Simulation summary

With r2SCAN+rVV10, we obtain for MoCl5 adsorbed on a full inhibitor layer of 1,3-diisopropylimidazol-2-ylidene (bound by IiPr → C9H15N2* + ½ H2; 1.3 per nm²) on bare W(110) surface (in-plane cell area 1.48 nm²) (remark: not checked against measurements; the inhibitors move aside, over an unknown barrier) a molecular E_ads, negative for exothermic adsorption of -6.12 eV.
Calculations on HfCl4 adsorbed on a full inhibitor layer of butanethiol (bound by BuSH → C4H9S* + H*; 0.7 per nm²) on dried non-crystalline SiO2 featuring exposed, strained Si sites and free OH groups at an areal density of 1.4 nm⁻² (in-plane cell area 1.45 nm²) with HSE06-D3(BJ)//r2SCAN+rVV10 (remark: not checked against measurements; one patch of a glass that a learned potential made; the slab has a lower form) yield a molecular E_ads, negative for exothermic adsorption of -1.12 eV.
Calculations on tetrakis(dimethylamido)hafnium adsorbed on a full inhibitor layer of trichloro(propyl)silane (bound by Si(nPr)Cl3 + H* → SiC3H7Cl2* + HCl; 2.6 per nm²), less one molecule per cell, on amorphous Si3N4 surface with 4.3 NH2 nm⁻² and 4.3 NH nm⁻² (in-plane cell area 1.16 nm²) with r2SCAN+rVV10 (remark: not checked against measurements; a better pose may have been missed; one patch of a glass that a learned potential made; the slab has a lower form) yield a molecular E_ads, negative for exothermic adsorption of -0.63 eV.
With HSE06-D3(BJ)//r2SCAN+rVV10, we obtain for W(CO)6 adsorbed on a full inhibitor layer of (dimethylamino)trimethylsilane (bound by SiMe3(NMe2) + H* → SiC3H9* + C2H7N; 2.7 per nm²), less one molecule per cell, on a-Al2O3 with an OH site density of 7.2 sites/nm² (in-plane cell area 1.11 nm²) (remark: not checked against measurements; one patch of a glass that a learned potential made; the slab has a lower form) a molecular E_ads, negative for exothermic adsorption of -0.77 eV.
With optB88-vdW//r2SCAN+rVV10, we obtain for triethylaluminium adsorbed on bare Ru(0001) surface (in-plane cell area 1.01 nm²) (remark: not checked against measurements) a molecular E_ads, negative for exothermic adsorption of -2.32 eV.
With optB88-vdW//r2SCAN+rVV10, we obtain for MoO2Cl2 adsorbed on a full inhibitor layer of trimethoxy(phenyl)silane (bound by SiPh(OMe)3 → SiC8H11O2* + CH3O*; 1.1 per nm²), less one molecule per cell, on clean TiN (100) facet (in-plane cell area 1.78 nm²) (remark: not checked against measurements) a molecular E_ads, negative for exothermic adsorption of -4.64 eV.